Simulation summary

PBE+D3(BJ) run on CsK3 (P4/mmm) finished: ΔE_f = 0.01 eV per atom